With MACE-MPA-0 (machine-learned potential), we obtain for a Sn(Hf) center (4-fold site) in Hf4CN2 in I-4m2, No. 119 (1 in 20) a substitution energy E_sub of 3.84 eV.
Calculations on chalcopyrite AgGaSe2 in I-42d with HSE06@PBE yield a theoretical band gap Eg of 1.12 eV. Experimentally, AgGaSe2 (I-42d) has a band gap of 1.85 eV (chalcopyrite).
Calculations on a neutral V(La) center in LaGaO3 (lanthanum gallate) in Imma, No. 74 (30-atom cell) with optB88-vdW yield a cell spin magnetic moment of 2.997 μ_B and a maximum local spin moment of 0.388 μ_B.
With SevenNet-l3i5 (machine-learned potential), we obtain for BaSrF2Cl2 in Imma, No. 74 a GH of 16.89 GPa, a modulus of elasticity (Hill average) of 44.47 GPa, a maximum zone-centre phonon frequency ω_max of the modelled cell of 298.2 cm⁻¹, a mixing enthalpy with respect to P4/nmm SrFCl and P4/nmm BaFCl of 10.96 meV/atom, a ν (Hill average) of 0.316 and a longitudinal wave speed cL in a polycrystal of 3.910 km/s.